DFT results

When a neutral Mo vacancy in TaW2Mo (Fm-3m) (32-atom cell, from the pure elements) is calculated with BEEF-vdW (remark: doubtful: it includes the strain energy of another functional's geometry), the formation energy is 4.9 eV.
We ran PBEsol on Br_{O} (6-fold site) in Cu2 O3 Sr1 (Pmmn, orthorhombic) (sublattice concentration 1/24) and found that its substitution energy is 3.3 eV.
We ran GW (G₀W₀@PBEsol) on Br1 Cs1 Hg1 I2(100) surface (P21/m, monoclinic) (t_film = 7.8 Å) and found that its calculated band gap is 5.0 eV.
We ran HSE06 on Ag5 Al1(10-10) surface (P-62m, hexagonal) (t_film = 4.3 Å) and found that its density of states within about 0.2 eV of the Fermi level is 0.189 states/eV per atom.
We ran r2SCAN on B4 Ga4 P5 Sb2 Te1 (P1, triclinic) (far configuration) (remark: doubtful: the reference from which the result counts may be unsound) and found that its interaction energy of the pair (negative for attraction) is 0.051 eV.
When N1 O1 Zr4(110) surface (I41md, tetragonal) (t_film = 5.4 Å) is calculated with WC (remark: doubtful: it includes the strain energy of another functional's geometry), the surface energy is 2.5 J/m2.
When In_{Ge} in kesterite Cu2ZnGeTe4 (sublattice concentration 1/5) is calculated with r2SCAN (remark: doubtful), the substitution energy is -1.0 eV.
When Cl6 Fr2 In1 Sc1(110) surface (Fm-3m, cubic) (t_film = 11.6 Å) is calculated with HSE06, the surface energy is 0.1 J/m2.